DFT results

1. rhombohedral Cs4TiGeCl12 in R-3m, 4 GPa: HSE03 calculated minimum direct energy gap 3.233 eV
2. BaPbTi2O6 in Amm2, -1.5% biaxial strain in the (001) plane: PBE calculated minimum direct energy gap 2.471 eV